Simulation summary

Crystal  Space group  Case  Theory  Remark  Result
ordered In0.6Al0.4P  C2/m  -  r2SCAN  -  density of states within about 0.2 eV of the Fermi energy 0.415 states/eV per atom
Ca3Cu2O4Br2  I4/mmm  two-dimensional crystal, 1L nanosheet  LDA  -  density of states within about 0.2 eV of the Fermi energy 0.146 states/eV per atom
InAu2Sb(1 0 0)  Pmmn  film thickness 6.6 Å  r²SCAN+rVV10  -  density of states within about 0.2 eV of the Fermi energy 0.304 states/eV per atom
TaSnSe2(11-20)  P6_3/mmc  film thickness 6.8 Å  PBEsol  -  density of states within about 0.2 eV of the Fermi energy 0.379 states/eV per atom
TiRh2Al3  P4/mmm  (110) surface, 6.2 Å film  HSE06  -  density of states within about 0.2 eV of the Fermi energy 0.672 states/eV per atom
TiCo5(1 0 0)  Cmmm  film thickness 7.0 Å  r2SCAN  doubtful  density of states within about 0.2 eV of the Fermi energy 0.767 states/eV per atom; spin polarization near EF -40.83 %; maximum local spin moment 1.947 μB
Fe3B  Pnma  (010) surface, 6.5 Å film  HSE12s  -  density of states within about 0.2 eV of the Fermi energy 0.246 states/eV per atom; spin polarization near EF -29.52 %; maximum local spin moment 3.188 μB
Mn2AuC  R-3m  (11-20) surface, 5.8 Å film  r2SCAN  -  density of states within about 0.2 eV of the Fermi energy 0.542 states/eV per atom; spin polarization near EF -20.80 %; maximum local spin moment 3.367 μB
Ca3Pd4Bi2(0 0 1)  C2/m  film thickness 8.9 Å  EV93  -  density of states within about 0.2 eV of the Fermi energy 0.338 states/eV per atom
Y5Ru4Ni(1 0 1)  P4/mmm  film thickness 13.2 Å  LDA  -  density of states within about 0.2 eV of the Fermi energy 0.713 states/eV per atom
CaZrIr2Al(1 0 0)  I-4m2  film thickness 6.3 Å  r2SCAN  doubtful  density of states within about 0.2 eV of the Fermi energy 0.531 states/eV per atom
Zr3As2(0 0 1)  Pnma  film thickness 10.1 Å  PBEsol  -  density of states within about 0.2 eV of the Fermi energy 0.821 states/eV per atom
B2 ThSb(1 1 0)  -  film thickness 13.5 Å  v2-sregTM  -  density of states within about 0.2 eV of the Fermi energy 0.991 states/eV per atom
PdSnSe4  P2/m  -  LDA  -  density of states within about 0.2 eV of the Fermi energy 0.175 states/eV per atom
WCr(0 0 1)  Imma  film thickness 8.5 Å  r2SCAN  -  density of states within about 0.2 eV of the Fermi energy 0.864 states/eV per atom
Sn3Sb2As(1 1 0)  I4/mmm  film thickness 12.0 Å  r2SCAN  -  density of states within about 0.2 eV of the Fermi energy 0.363 states/eV per atom
YZn3  -  (001) surface slab, thickness ≈ 10 Å, Hg substituted for the outermost Zn  HSE06  -  density of states within about 0.2 eV of the Fermi energy 0.415 states/eV per atom
BaPdInSn2(1 0 0)  I4mm  film thickness 9.7 Å  r²SCAN+SOC  -  density of states within about 0.2 eV of the Fermi energy 0.531 states/eV per atom
CoAuSn4  -  (10-10) film, about 8 Å thick ({211} on the underlying cubic axes)  optB86b-vdW  -  density of states within about 0.2 eV of the Fermi energy 0.601 states/eV per atom
Zr2TaGe6  C222  -  HISS  -  density of states within about 0.2 eV of the Fermi energy 0.230 states/eV per atom
MgSc4Al5(1 0 1)  P4/mmm  film thickness 12.5 Å  PBEsol  -  density of states within about 0.2 eV of the Fermi energy 0.798 states/eV per atom
BaPdGe(0 0 1)  P2_13  film thickness 6.7 Å  PBEsol  -  density of states within about 0.2 eV of the Fermi energy 0.544 states/eV per atom
SrAgAl2Si(1 0 0)  Imm2  film thickness 8.4 Å  HISS+SOC  -  density of states within about 0.2 eV of the Fermi energy 0.342 states/eV per atom
Zr3CoAl3Sn2  P-62m  (10-10) surface, 12.1 Å film  HSE06  -  density of states within about 0.2 eV of the Fermi energy 0.322 states/eV per atom; spin polarization near EF 11.36 %; maximum local spin moment 1.292 μB